Relaxed structures from a DFT study of Ru(hfac)2(CO)2 adsorbed on Ru(0001) precovered with 5.0 H per nm²

They can include metastable forms and reference structures, such as a clean host or a free molecule. Learned potentials proposed many of the starting structures, and made any amorphous part.

A slab (C12F12H10O6Ru101), relaxed in rev-vdW-DF2 with the first 50 atoms held:
141
Lattice="13.5531 0 0 -6.7765 11.7373 0 0 0 27.5" pbc="T T F"
Ru 0 1.565 6
Ru 2.711 1.565 6
Ru 5.421 1.565 6
Ru 8.132 1.565 6
Ru 10.842 1.565 6
Ru -1.355 3.912 6
Ru 1.355 3.912 6
Ru 4.066 3.912 6
Ru 6.777 3.912 6
Ru 9.487 3.912 6
Ru -2.711 6.26 6
Ru 0 6.26 6
Ru 2.711 6.26 6
Ru 5.421 6.26 6
Ru 8.132 6.26 6
Ru -4.066 8.607 6
Ru -1.355 8.607 6
Ru 1.355 8.607 6
Ru 4.066 8.607 6
Ru 6.776 8.607 6
Ru -5.421 10.955 6
Ru -2.711 10.955 6
Ru 0 10.955 6
Ru 2.711 10.955 6
Ru 5.421 10.955 6
Ru 1.355 0.782 8.138
Ru 4.066 0.782 8.138
Ru 6.777 0.782 8.138
Ru 9.487 0.782 8.138
Ru 12.198 0.782 8.138
Ru 0 3.13 8.138
Ru 2.711 3.13 8.138
Ru 5.421 3.13 8.138
Ru 8.132 3.13 8.138
Ru 10.843 3.13 8.138
Ru -1.355 5.477 8.138
Ru 1.355 5.477 8.138
Ru 4.066 5.477 8.138
Ru 6.777 5.477 8.138
Ru 9.487 5.477 8.138
Ru -2.711 7.825 8.138
Ru 0 7.825 8.138
Ru 2.711 7.825 8.138
Ru 5.421 7.825 8.138
Ru 8.132 7.825 8.138
Ru -4.066 10.172 8.138
Ru -1.355 10.172 8.138
Ru 1.355 10.172 8.138
Ru 4.066 10.172 8.138
Ru 6.777 10.172 8.138
Ru 1.367 3.927 10.238
Ru -5.426 10.948 10.243
Ru -0.004 1.536 10.253
Ru 2.702 1.56 10.271
Ru 5.422 1.563 10.29
Ru 8.13 1.562 10.265
Ru 10.839 1.559 10.275
Ru -1.364 3.913 10.262
Ru 4.068 3.92 10.279
Ru 6.784 3.906 10.277
Ru 9.496 3.909 10.268
Ru -2.705 6.258 10.268
Ru -0.011 6.255 10.258
Ru 2.713 6.256 10.259
Ru 5.423 6.261 10.26
Ru 8.136 6.256 10.277
Ru -4.06 8.602 10.29
Ru -1.353 8.614 10.266
Ru 1.354 8.615 10.279
Ru 4.071 8.608 10.278
Ru 6.773 8.605 10.271
Ru -2.711 10.959 10.284
Ru -0.002 10.96 10.25
Ru 2.708 10.958 10.276
Ru 5.435 10.953 10.26
Ru 9.462 0.77 12.331
Ru 0.078 3.135 12.272
Ru 5.417 3.139 12.347
Ru 2.721 3.169 12.325
Ru 0.001 7.861 12.347
Ru 4.082 10.149 12.333
Ru 6.779 10.133 12.314
Ru -4.093 10.185 12.346
Ru 1.35 10.177 12.336
Ru 12.178 0.748 12.439
Ru 1.351 0.799 12.369
Ru 4.052 0.789 12.352
Ru 6.769 0.784 12.371
Ru 8.13 3.14 12.352
Ru 10.89 3.112 12.357
Ru -1.38 5.424 12.41
Ru 1.39 5.473 12.401
Ru 4.077 5.471 12.393
Ru 6.769 5.482 12.37
Ru 9.484 5.481 12.363
Ru -2.737 7.846 12.362
Ru 5.447 7.846 12.358
Ru 8.125 7.84 12.351
Ru 2.729 7.863 12.354
Ru -1.351 10.188 12.368
H 6.805 2.324 13.43
H 8.16 4.681 13.435
H 5.439 6.262 13.442
H -4.044 7.034 13.432
H -2.693 9.399 13.421
H 2.717 9.4 13.444
H -1.319 11.723 13.437
H 2.725 6.225 13.452
C -0.038 6.024 13.829
O 0.917 2.906 14.23
C 0.902 1.506 14.377
O 11.542 2.862 14.375
O -0.015 7.177 14.365
C -0.425 0.883 14.507
C 11.829 1.507 14.477
F 9.489 0.973 14.739
Ru -0.572 4.304 15.03
H 6.365 11.636 14.981
F 3.188 1.476 15.115
C 10.752 0.826 15.32
C 1.931 1.044 15.41
F 4.171 11.238 15.466
F -4.809 11.431 15.505
C -1.898 5.403 15.697
O 1.005 5.257 15.958
O -2.732 6.054 16.159
F 10.63 1.366 16.539
F 1.671 1.517 16.66
O -0.694 3.074 16.685
F 3.638 5.59 16.749
C 1.36 5.086 17.165
F 2.324 7.255 17.274
C 2.586 5.955 17.514
C -0.154 3.291 17.814
C 0.814 4.242 18.133
F 12.915 1.059 18.494
F 2.947 5.833 18.809
C -0.671 2.339 18.912
H 1.215 4.27 19.141
F 11.599 2.651 19.209
F 0.052 2.429 20.048

A slab (C12F12H10O6Ru101), relaxed in rev-vdW-DF2 with the first 50 atoms held:
141
Lattice="13.5531 0 0 -6.7765 11.7373 0 0 0 27.5" pbc="T T F"
Ru 0 1.565 6
Ru 2.711 1.565 6
Ru 5.421 1.565 6
Ru 8.132 1.565 6
Ru 10.842 1.565 6
Ru -1.355 3.912 6
Ru 1.355 3.912 6
Ru 4.066 3.912 6
Ru 6.777 3.912 6
Ru 9.487 3.912 6
Ru -2.711 6.26 6
Ru 0 6.26 6
Ru 2.711 6.26 6
Ru 5.421 6.26 6
Ru 8.132 6.26 6
Ru -4.066 8.607 6
Ru -1.355 8.607 6
Ru 1.355 8.607 6
Ru 4.066 8.607 6
Ru 6.776 8.607 6
Ru -5.421 10.955 6
Ru -2.711 10.955 6
Ru 0 10.955 6
Ru 2.711 10.955 6
Ru 5.421 10.955 6
Ru 1.355 0.782 8.138
Ru 4.066 0.782 8.138
Ru 6.777 0.782 8.138
Ru 9.487 0.782 8.138
Ru 12.198 0.782 8.138
Ru 0 3.13 8.138
Ru 2.711 3.13 8.138
Ru 5.421 3.13 8.138
Ru 8.132 3.13 8.138
Ru 10.843 3.13 8.138
Ru -1.355 5.477 8.138
Ru 1.355 5.477 8.138
Ru 4.066 5.477 8.138
Ru 6.777 5.477 8.138
Ru 9.487 5.477 8.138
Ru -2.711 7.825 8.138
Ru 0 7.825 8.138
Ru 2.711 7.825 8.138
Ru 5.421 7.825 8.138
Ru 8.132 7.825 8.138
Ru -4.066 10.172 8.138
Ru -1.355 10.172 8.138
Ru 1.355 10.172 8.138
Ru 4.066 10.172 8.138
Ru 6.777 10.172 8.138
Ru -1.366 3.899 10.249
Ru 1.366 3.933 10.248
Ru 0.001 10.953 10.244
Ru -0.001 1.542 10.267
Ru 2.698 1.548 10.276
Ru 5.421 1.565 10.271
Ru 8.124 1.563 10.267
Ru 10.839 1.561 10.277
Ru 4.077 3.917 10.281
Ru 6.786 3.912 10.282
Ru 9.497 3.921 10.272
Ru -2.702 6.254 10.266
Ru -0.015 6.258 10.265
Ru 2.712 6.262 10.255
Ru 5.431 6.264 10.257
Ru 8.138 6.258 10.274
Ru -4.06 8.602 10.278
Ru -1.352 8.607 10.273
Ru 1.357 8.611 10.28
Ru 4.071 8.604 10.278
Ru 6.778 8.607 10.273
Ru -5.427 10.957 10.254
Ru -2.707 10.962 10.268
Ru 2.709 10.951 10.271
Ru 5.435 10.96 10.269
Ru 4.062 0.792 12.33
Ru 9.459 0.774 12.318
Ru 2.744 3.138 12.321
Ru 0.073 3.156 12.274
Ru 1.412 5.499 12.317
Ru 9.48 5.502 12.348
Ru -2.752 7.832 12.334
Ru 2.741 7.839 12.34
Ru 5.442 7.837 12.333
Ru 8.124 7.82 12.336
Ru 6.755 10.127 12.344
Ru 4.084 10.153 12.337
Ru 6.746 0.778 12.363
Ru 5.426 3.108 12.368
Ru 8.148 3.124 12.356
Ru 10.862 3.116 12.352
Ru 4.072 5.495 12.369
Ru 6.784 5.512 12.374
Ru 0.016 7.82 12.351
Ru -4.038 10.158 12.355
Ru -1.359 10.191 12.37
Ru 1.353 10.168 12.356
Ru 12.152 0.752 12.474
Ru 1.326 0.858 12.466
Ru -1.377 5.438 12.473
H -5.388 10.954 13.349
H 6.794 2.301 13.441
H 5.408 4.74 13.417
H 8.164 4.71 13.424
H 2.731 4.78 13.442
H 2.71 9.39 13.435
H -2.7 9.389 13.455
H 0.013 10.946 13.455
C -0.617 6.125 14.1
O 0.556 3.07 14.301
C 0.706 1.682 14.439
O 11.302 2.841 14.397
C 11.66 1.502 14.503
O -0.169 7.194 14.506
C 12.987 0.948 14.557
F 9.345 0.873 14.713
H 6.28 11.706 15.036
F 2.995 1.837 15.156
Ru -0.964 4.344 15.179
C 10.601 0.76 15.316
F 4.073 11.179 15.438
C 1.767 1.359 15.498
F 1.882 0.029 15.711
C -2.358 5.326 15.887
O 0.553 5.315 16.175
O -3.247 5.909 16.34
F 10.432 1.266 16.543
F 1.487 1.926 16.705
O -1.045 3.036 16.776
F 3.126 5.744 17.083
C 0.855 5.145 17.396
F 1.728 7.346 17.592
C 2.032 6.051 17.813
C -0.579 3.257 17.936
C 0.297 4.268 18.327
F 12.697 0.966 18.515
C -1.048 2.218 18.974
F 2.347 5.912 19.118
F 11.184 2.382 19.216
H 0.646 4.297 19.354
F -0.394 2.339 20.148

A slab (C12F12H10O6Ru101), relaxed in rev-vdW-DF2 with the first 50 atoms held:
141
Lattice="13.5531 0 0 -6.7765 11.7373 0 0 0 27.5" pbc="T T F"
Ru 0 1.565 6
Ru 2.711 1.565 6
Ru 5.421 1.565 6
Ru 8.132 1.565 6
Ru 10.842 1.565 6
Ru -1.355 3.912 6
Ru 1.355 3.912 6
Ru 4.066 3.912 6
Ru 6.777 3.912 6
Ru 9.487 3.912 6
Ru -2.711 6.26 6
Ru 0 6.26 6
Ru 2.711 6.26 6
Ru 5.421 6.26 6
Ru 8.132 6.26 6
Ru -4.066 8.607 6
Ru -1.355 8.607 6
Ru 1.355 8.607 6
Ru 4.066 8.607 6
Ru 6.776 8.607 6
Ru -5.421 10.955 6
Ru -2.711 10.955 6
Ru 0 10.955 6
Ru 2.711 10.955 6
Ru 5.421 10.955 6
Ru 1.355 0.782 8.138
Ru 4.066 0.782 8.138
Ru 6.777 0.782 8.138
Ru 9.487 0.782 8.138
Ru 12.198 0.782 8.138
Ru 0 3.13 8.138
Ru 2.711 3.13 8.138
Ru 5.421 3.13 8.138
Ru 8.132 3.13 8.138
Ru 10.843 3.13 8.138
Ru -1.355 5.477 8.138
Ru 1.355 5.477 8.138
Ru 4.066 5.477 8.138
Ru 6.777 5.477 8.138
Ru 9.487 5.477 8.138
Ru -2.711 7.825 8.138
Ru 0 7.825 8.138
Ru 2.711 7.825 8.138
Ru 5.421 7.825 8.138
Ru 8.132 7.825 8.138
Ru -4.066 10.172 8.138
Ru -1.355 10.172 8.138
Ru 1.355 10.172 8.138
Ru 4.066 10.172 8.138
Ru 6.777 10.172 8.138
Ru 1.366 3.93 10.245
Ru 2.715 6.26 10.25
Ru -5.426 10.95 10.248
Ru -0.005 1.533 10.266
Ru 2.701 1.551 10.278
Ru 5.423 1.561 10.265
Ru 8.124 1.56 10.264
Ru 10.839 1.559 10.275
Ru -1.356 3.909 10.264
Ru 4.075 3.917 10.29
Ru 6.787 3.907 10.279
Ru 9.491 3.916 10.274
Ru -2.708 6.255 10.262
Ru -0.013 6.258 10.254
Ru 5.428 6.261 10.264
Ru 8.137 6.256 10.281
Ru -4.057 8.601 10.269
Ru -1.355 8.61 10.273
Ru 1.358 8.607 10.274
Ru 4.068 8.608 10.274
Ru 6.779 8.602 10.277
Ru -2.706 10.961 10.272
Ru 0.002 10.962 10.254
Ru 2.712 10.955 10.275
Ru 5.434 10.959 10.265
Ru 4.079 0.797 12.33
Ru 9.454 0.779 12.325
Ru 0.078 3.132 12.28
Ru 2.73 3.144 12.329
Ru 5.442 3.095 12.348
Ru 8.138 3.111 12.338
Ru -2.748 7.827 12.334
Ru 0.012 7.834 12.338
Ru 2.747 7.849 12.335
Ru 5.426 7.845 12.348
Ru 6.754 10.133 12.339
Ru 4.086 10.151 12.337
Ru 1.335 0.826 12.446
Ru 6.75 0.806 12.352
Ru 10.876 3.12 12.351
Ru -1.386 5.426 12.413
Ru 1.388 5.477 12.377
Ru 4.057 5.483 12.376
Ru 6.78 5.476 12.406
Ru 9.505 5.487 12.351
Ru 8.145 7.825 12.352
Ru -4.035 10.151 12.352
Ru -1.359 10.187 12.37
Ru 1.357 10.171 12.356
Ru 12.16 0.75 12.47
H -5.378 10.949 13.346
H 5.416 4.692 13.418
H 8.153 4.678 13.421
H 6.783 7.054 13.432
H 2.721 9.4 13.438
H 0.012 10.967 13.435
H 2.723 4.831 13.486
H -2.703 9.395 13.456
C -0.047 5.989 13.854
O 0.737 2.978 14.276
O 0.059 7.156 14.35
C 0.781 1.587 14.428
O 11.419 2.896 14.384
C -0.535 0.932 14.55
C 11.719 1.546 14.499
F 9.381 0.982 14.718
H 6.262 11.688 15.029
Ru -0.728 4.363 15.068
F 3.071 1.577 15.166
C 10.634 0.853 15.325
C 1.807 1.202 15.502
F 4.068 11.268 15.477
C -2.048 5.503 15.676
F -4.957 11.608 15.737
O 0.812 5.298 16.074
O -2.881 6.191 16.086
F 10.48 1.393 16.539
F 1.554 1.811 16.693
O -0.921 3.136 16.729
F 3.373 5.701 16.982
C 1.088 5.156 17.305
F 2.011 7.337 17.48
C 2.287 6.038 17.711
C -0.443 3.357 17.883
C 0.486 4.329 18.253
F 12.718 1.1 18.525
C -0.971 2.373 18.946
F 2.601 5.903 19.017
F 11.269 2.605 19.169
H 0.829 4.369 19.282
F -0.323 2.496 20.123

A slab (C12F12H10O6Ru101), relaxed in rev-vdW-DF2 with the first 50 atoms held:
141
Lattice="13.5531 0 0 -6.7765 11.7373 0 0 0 27.5" pbc="T T F"
Ru 0 1.565 6
Ru 2.711 1.565 6
Ru 5.421 1.565 6
Ru 8.132 1.565 6
Ru 10.842 1.565 6
Ru -1.355 3.912 6
Ru 1.355 3.912 6
Ru 4.066 3.912 6
Ru 6.777 3.912 6
Ru 9.487 3.912 6
Ru -2.711 6.26 6
Ru 0 6.26 6
Ru 2.711 6.26 6
Ru 5.421 6.26 6
Ru 8.132 6.26 6
Ru -4.066 8.607 6
Ru -1.355 8.607 6
Ru 1.355 8.607 6
Ru 4.066 8.607 6
Ru 6.776 8.607 6
Ru -5.421 10.955 6
Ru -2.711 10.955 6
Ru 0 10.955 6
Ru 2.711 10.955 6
Ru 5.421 10.955 6
Ru 1.355 0.782 8.138
Ru 4.066 0.782 8.138
Ru 6.777 0.782 8.138
Ru 9.487 0.782 8.138
Ru 12.198 0.782 8.138
Ru 0 3.13 8.138
Ru 2.711 3.13 8.138
Ru 5.421 3.13 8.138
Ru 8.132 3.13 8.138
Ru 10.843 3.13 8.138
Ru -1.355 5.477 8.138
Ru 1.355 5.477 8.138
Ru 4.066 5.477 8.138
Ru 6.777 5.477 8.138
Ru 9.487 5.477 8.138
Ru -2.711 7.825 8.138
Ru 0 7.825 8.138
Ru 2.711 7.825 8.138
Ru 5.421 7.825 8.138
Ru 8.132 7.825 8.138
Ru -4.066 10.172 8.138
Ru -1.355 10.172 8.138
Ru 1.355 10.172 8.138
Ru 4.066 10.172 8.138
Ru 6.777 10.172 8.138
Ru 9.487 3.905 10.247
Ru 1.337 8.609 10.248
Ru -2.716 10.959 10.243
Ru 5.423 10.957 10.247
Ru 0.002 1.57 10.288
Ru 2.718 1.569 10.273
Ru 5.421 1.569 10.285
Ru 8.134 1.564 10.287
Ru 10.838 1.566 10.282
Ru -1.354 3.912 10.273
Ru 1.357 3.918 10.261
Ru 4.058 3.917 10.275
Ru 6.78 3.908 10.265
Ru 0.01 6.249 10.255
Ru -2.712 6.257 10.276
Ru 2.715 6.257 10.266
Ru 5.432 6.258 10.27
Ru 8.135 6.254 10.273
Ru -4.065 8.611 10.289
Ru -1.357 8.61 10.256
Ru 4.095 8.617 10.258
Ru 6.774 8.61 10.265
Ru -5.418 10.956 10.286
Ru -0.008 10.956 10.279
Ru 2.726 10.951 10.268
Ru 0.021 3.11 12.342
Ru 2.69 3.119 12.347
Ru -1.379 5.478 12.35
Ru 6.808 5.457 12.327
Ru 9.491 5.463 12.334
Ru -2.726 7.832 12.34
Ru 2.675 7.889 12.283
Ru -1.375 10.181 12.345
Ru 1.319 10.184 12.33
Ru 1.38 0.799 12.358
Ru 4.051 0.755 12.352
Ru 6.773 0.773 12.353
Ru 9.49 0.763 12.355
Ru 12.207 0.777 12.366
Ru 5.416 3.125 12.357
Ru 8.139 3.121 12.367
Ru 10.84 3.134 12.369
Ru 1.421 5.472 12.416
Ru 4.064 5.519 12.355
Ru 5.463 7.807 12.446
Ru 8.152 7.822 12.358
Ru -0.016 7.854 12.379
Ru 4.049 10.143 12.379
Ru -4.036 10.192 12.356
Ru 6.801 10.185 12.356
H -1.365 2.366 13.42
H 4.046 2.354 13.415
H 6.777 2.377 13.43
H 9.49 2.377 13.43
H 9.485 7.008 13.431
H -5.418 9.396 13.413
H -6.774 11.732 13.425
H -0.111 9.38 13.463
C 0.254 6.365 13.844
O 2.493 8.63 14.261
O -0.79 5.85 14.359
O 3.979 6.152 14.384
C 3.693 9.342 14.395
C 5.005 7.081 14.492
C 4.902 8.516 14.526
F 6.651 5.329 14.729
H 5.752 9.021 14.992
Ru 2.011 6.66 15.051
F 2.553 11.322 15.142
C 6.136 6.483 15.329
C 3.56 10.455 15.437
F 7.178 7.319 15.495
F 4.704 11.171 15.551
C 1.69 4.956 15.688
O 0.417 7.549 16.015
O 1.517 3.899 16.12
F 5.726 6.082 16.538
O 3.152 7.143 16.712
F 3.272 9.974 16.678
F -1.154 9.674 16.874
C 0.396 7.916 17.229
F -1.97 7.695 17.317
C -0.964 8.547 17.596
C 2.71 7.49 17.849
C 1.405 7.845 18.19
F 4.884 8.21 18.503
C 3.809 7.522 18.931
F -1.041 8.872 18.904
F 4.201 6.258 19.211
H 1.191 8.164 19.205
F 3.379 8.087 20.079

A slab (C12F12H10O6Ru101), relaxed in rev-vdW-DF2 with the first 50 atoms held:
141
Lattice="13.5531 0 0 -6.7765 11.7373 0 0 0 27.5" pbc="T T F"
Ru 0 1.565 6
Ru 2.711 1.565 6
Ru 5.421 1.565 6
Ru 8.132 1.565 6
Ru 10.842 1.565 6
Ru -1.355 3.912 6
Ru 1.355 3.912 6
Ru 4.066 3.912 6
Ru 6.777 3.912 6
Ru 9.487 3.912 6
Ru -2.711 6.26 6
Ru 0 6.26 6
Ru 2.711 6.26 6
Ru 5.421 6.26 6
Ru 8.132 6.26 6
Ru -4.066 8.607 6
Ru -1.355 8.607 6
Ru 1.355 8.607 6
Ru 4.066 8.607 6
Ru 6.776 8.607 6
Ru -5.421 10.955 6
Ru -2.711 10.955 6
Ru 0 10.955 6
Ru 2.711 10.955 6
Ru 5.421 10.955 6
Ru 1.355 0.782 8.138
Ru 4.066 0.782 8.138
Ru 6.777 0.782 8.138
Ru 9.487 0.782 8.138
Ru 12.198 0.782 8.138
Ru 0 3.13 8.138
Ru 2.711 3.13 8.138
Ru 5.421 3.13 8.138
Ru 8.132 3.13 8.138
Ru 10.843 3.13 8.138
Ru -1.355 5.477 8.138
Ru 1.355 5.477 8.138
Ru 4.066 5.477 8.138
Ru 6.777 5.477 8.138
Ru 9.487 5.477 8.138
Ru -2.711 7.825 8.138
Ru 0 7.825 8.138
Ru 2.711 7.825 8.138
Ru 5.421 7.825 8.138
Ru 8.132 7.825 8.138
Ru -4.066 10.172 8.138
Ru -1.355 10.172 8.138
Ru 1.355 10.172 8.138
Ru 4.066 10.172 8.138
Ru 6.777 10.172 8.138
Ru -0.006 1.572 10.287
Ru 2.715 1.56 10.274
Ru 5.432 1.569 10.256
Ru 8.128 1.571 10.266
Ru 10.84 1.556 10.256
Ru -1.343 3.91 10.282
Ru 1.363 3.908 10.275
Ru 4.064 3.911 10.26
Ru 6.781 3.909 10.254
Ru 9.483 3.919 10.26
Ru -2.728 6.267 10.259
Ru 0.017 6.261 10.257
Ru 2.707 6.258 10.269
Ru 5.418 6.256 10.286
Ru 8.131 6.26 10.261
Ru -4.074 8.613 10.275
Ru -1.342 8.603 10.275
Ru 1.352 8.603 10.251
Ru 4.068 8.608 10.29
Ru 6.778 8.612 10.267
Ru 2.711 10.948 10.275
Ru -5.422 10.965 10.276
Ru -2.711 10.955 10.26
Ru -0.006 10.954 10.261
Ru 5.423 10.96 10.276
Ru 9.491 0.748 12.318
Ru 12.181 0.789 12.346
Ru 2.743 3.114 12.323
Ru 5.436 3.146 12.334
Ru 10.845 3.123 12.305
Ru -1.411 5.519 12.291
Ru 4.093 5.458 12.337
Ru 6.766 5.491 12.317
Ru -2.736 7.846 12.314
Ru 8.135 7.834 12.34
Ru -1.355 10.156 12.346
Ru 1.354 0.797 12.364
Ru 4.066 0.768 12.357
Ru 6.778 0.776 12.379
Ru 8.193 3.105 12.369
Ru -0.003 3.161 12.386
Ru 9.419 5.53 12.382
Ru -0.037 7.765 12.387
Ru 2.709 7.829 12.353
Ru 5.431 7.8 12.372
Ru -4.038 10.178 12.362
Ru 1.356 10.162 12.353
Ru 4.051 10.202 12.375
Ru 6.751 10.167 12.405
Ru 1.404 5.455 12.452
H -0.021 0.035 13.428
H 2.756 0.025 13.447
H 5.415 1.606 13.415
H 4.09 7.008 13.415
H -5.396 9.38 13.414
H 2.683 9.423 13.44
H 5.437 9.399 13.436
H 0.033 10.952 13.43
O 10.496 3.325 14.299
C 9.082 3.45 14.341
O -1.491 6.064 14.328
C -0.371 6.919 14.394
O 0.065 3.804 14.495
C 1.082 4.758 14.493
C 8.656 4.881 14.5
H 7.554 5.017 14.491
C 0.908 6.195 14.51
F 2.728 3.028 14.774
H 1.733 6.763 14.95
F -1.652 8.829 15.095
F 8.951 1.217 15.201
C 2.254 4.22 15.304
C 8.54 2.5 15.411
F 3.306 5.062 15.37
F 7.321 7.138 15.428
C -0.589 8.042 15.415
F 7.188 2.507 15.457
F 0.504 8.835 15.514
Ru -1.644 4.35 15.6
C 9.228 5.654 15.563
F -4.303 8.001 15.989
C 8.479 6.902 16.094
O 10.263 5.422 16.247
C 11.815 2.764 16.58
F 1.897 3.917 16.569
F 8.964 2.834 16.665
F -0.849 7.578 16.666
C -0.669 4.988 17.046
O 11.827 1.777 17.171
F 8.171 6.722 17.393
O -0.171 5.265 18.047

A slab (H8Ru100), relaxed in rev-vdW-DF2 with the first 50 atoms held:
108
Lattice="13.5531 0 0 -6.7765 11.7373 0 0 0 27.5" pbc="T T F"
Ru 0 1.565 6
Ru 2.711 1.565 6
Ru 5.421 1.565 6
Ru 8.132 1.565 6
Ru 10.842 1.565 6
Ru -1.355 3.912 6
Ru 1.355 3.912 6
Ru 4.066 3.912 6
Ru 6.777 3.912 6
Ru 9.487 3.912 6
Ru -2.711 6.26 6
Ru 0 6.26 6
Ru 2.711 6.26 6
Ru 5.421 6.26 6
Ru 8.132 6.26 6
Ru -4.066 8.607 6
Ru -1.355 8.607 6
Ru 1.355 8.607 6
Ru 4.066 8.607 6
Ru 6.776 8.607 6
Ru -5.421 10.955 6
Ru -2.711 10.955 6
Ru 0 10.955 6
Ru 2.711 10.955 6
Ru 5.421 10.955 6
Ru 1.355 0.782 8.138
Ru 4.066 0.782 8.138
Ru 6.777 0.782 8.138
Ru 9.487 0.782 8.138
Ru 12.198 0.782 8.138
Ru 0 3.13 8.138
Ru 2.711 3.13 8.138
Ru 5.421 3.13 8.138
Ru 8.132 3.13 8.138
Ru 10.843 3.13 8.138
Ru -1.355 5.477 8.138
Ru 1.355 5.477 8.138
Ru 4.066 5.477 8.138
Ru 6.777 5.477 8.138
Ru 9.487 5.477 8.138
Ru -2.711 7.825 8.138
Ru 0 7.825 8.138
Ru 2.711 7.825 8.138
Ru 5.421 7.825 8.138
Ru 8.132 7.825 8.138
Ru -4.066 10.172 8.138
Ru -1.355 10.172 8.138
Ru 1.355 10.172 8.138
Ru 4.066 10.172 8.138
Ru 6.777 10.172 8.138
Ru -0.004 1.565 10.273
Ru 2.712 1.566 10.27
Ru 5.429 1.57 10.263
Ru 8.131 1.564 10.267
Ru 10.839 1.57 10.264
Ru -1.356 3.912 10.272
Ru 1.355 3.915 10.273
Ru 4.065 3.907 10.257
Ru 6.779 3.916 10.268
Ru 9.49 3.913 10.276
Ru -2.711 6.258 10.271
Ru -0.001 6.259 10.272
Ru 2.711 6.258 10.27
Ru 5.424 6.26 10.267
Ru 8.136 6.256 10.261
Ru -4.067 8.603 10.271
Ru -1.354 8.607 10.269
Ru 1.354 8.604 10.266
Ru 4.068 8.605 10.278
Ru 6.78 8.606 10.272
Ru -5.421 10.953 10.273
Ru -2.71 10.954 10.264
Ru -0.005 10.959 10.261
Ru 2.713 10.955 10.263
Ru 5.422 10.955 10.273
Ru 9.5 0.795 12.328
Ru 0.004 3.142 12.335
Ru 8.142 3.131 12.33
Ru 10.847 3.131 12.336
Ru 2.691 3.152 12.332
Ru -1.357 5.474 12.333
Ru 1.345 5.475 12.336
Ru 4.072 5.453 12.345
Ru 6.791 5.474 12.329
Ru 9.493 5.479 12.335
Ru -2.692 7.821 12.334
Ru -0.008 7.801 12.335
Ru 1.358 0.82 12.373
Ru 4.05 0.789 12.366
Ru 6.794 0.786 12.39
Ru 12.177 0.809 12.353
Ru 5.422 3.159 12.353
Ru 2.677 7.806 12.373
Ru 5.439 7.792 12.378
Ru 8.149 7.793 12.354
Ru -1.362 10.141 12.357
Ru -4.024 10.153 12.371
Ru 1.361 10.173 12.361
Ru 4.047 10.198 12.373
Ru 6.761 10.163 12.404
H -0.016 0.035 13.414
H 2.745 0.021 13.438
H 5.43 1.605 13.416
H 4.061 6.986 13.42
H -5.394 9.361 13.411
H 2.669 9.405 13.44
H 5.43 9.392 13.426
H 0.012 10.94 13.429
